MEAM (force field) gives PtCu [No. 65] (at 12 gigapascals) a volume of 12.9 Å³ per atom.
revPBE gives Ru₃Ni₃P₄ [No. 25] a density of states within about 0.2 eV of the Fermi level of 0.561 states/eV per atom, a spin polarisation near the Fermi level of -8.34 % and a largest spin moment on one atom of 0.249 μB.
DFT-PBEsol gives ordered Ga₀.₇₅Al₀.₂₅Sb [No. 9] an energy relative to the Pm order of -0.025 meV/atom.
DFT-PBEsol gives a sheet of SnSe2 (-1.5% biaxial strain in its plane) a theoretical band gap of 0.68 eV.
DFT-r2SCAN gives NaBiTi₂O₆ [No. 12] (under biaxial strain of -1% in the (100) plane) a volume of 15.1 Å³ per atom.
r²SCAN+rVV10 predicts that MoReTe₄ [No. 187] has a density of states within about 0.2 eV of the Fermi level of 0.317 states/eV per atom, a spin polarisation near the Fermi level of 77.77 % and a largest spin moment on one atom of 1.005 μB.
DFT-r2SCAN gives TiPtSi [No. 216] (remark: doubtful: it includes the strain energy of another functional's geometry) an energy of formation of -1.06 eV per atom.
SevenNet-0+D3(BJ) (machine-learned potential) gives ordered In₀.₅Ga₀.₅S [No. 187] an energy of formation of -0.64 eV per atom.